{"compound": "Pd10AgAu", "space_group": "P4/mmm", "method": "hybrid DFT (HSE06)", "remark": "doubtful: it includes the strain energy of another functional's geometry", "energy relative to the composition-weighted average of Pd5Au and Pd5Ag in their P4/mmm forms [meV/atom]": -3.614}